DFT results

crystal & symmetry & system & theory & remark & result \\
\hline
MgCuAs & No. 129 & self-localized hole & DFT-r2SCAN & no self-trapped carrier was found & trapping energy 0.00 eV \\
Al₂O₃ & No. 60 & (001) surface, a half layer of O termination above O and Al, from the bulk band edges & DFT-HSE06 & - & VBM depth below vacuum 9.21 eV \\
cristobalite-type BAsO₄ & - & point defect Vac_O & r²SCAN with HSE06 band edges & further charges may be stable & zero-phonon line (ZPL) for electron capture at q = +1 4.62 eV; Franck–Condon shift for electron capture at charge +1 1.20 eV; average phonon energy for electron capture in charge state +1 88 meV; lower limit on the Huang–Rhys factor for electron capture by a center of charge +1 13.6; classical NMP barrier (e⁻ capture, initial charge state +1) 2.43 eV; free-to-bound emission peak (radiative electron capture, initial q = +1) 3.42 eV \\
BiScTe₃ & No. 160 & point defect Mg_Sc, at the defect's most favorable μ limit & r²SCAN+rVV10 with HSE06 band edges & - & formation energy for E_F in the middle of the band gap -0.12 eV \\
Ba₂InSbSe₅ & No. 36 & (100) surface, Ba₂InSbSe₅ termination above Ba₂InSbSe₅, from the bulk band edges & r²SCAN+rVV10 & - & electron affinity 3.48 eV \\
La₃AlTiS₇ & No. 173 & (10-10) surface, S termination above S and La, from the bulk band edges & DFT-r2SCAN & - & VBM depth below vacuum 4.26 eV \\
BaSrCu₂Se₂F₂ & No. 99 & point defect Vac_Se, on the 1a site, fractional coordinates 0, 0, 0.5 & r²SCAN with HSE06 band edges & - & PL band width W(300 K) for electron capture by the +2 state 0.43 eV \\
tetragonal YNbO₄ & - & point defect Ti_Nb & r²SCAN with HSE06 band edges & further charges may be stable & (1+/1-) thermodynamic transition level above the valence band edge 1.08 eV; (1+/1-) thermodynamic transition level below the conduction band edge 4.37 eV \\
argutite (GeO₂) & - & Ga_Ge–N_O & DFT-r2SCAN & - & metastable (2+/1+) thermodynamic transition level above the valence band edge 0.06 eV \\
Ti2Te3 & P21/m & (100) surface, ending in Te over Ti & r²SCAN+rVV10 & - & workfunction 4.72 eV \\
InTaO4 & Pnc2 & (010) surface, ending in O over O & DFT-r2SCAN & - & surface energy 1.77 J/m2 \\
Li2ZnSiO4 & P21/c & (010) surface, ending in LiZnO2 over SiO, from the bulk band edges & DFT-HSE06 & - & VBM depth below vacuum 7.61 eV \\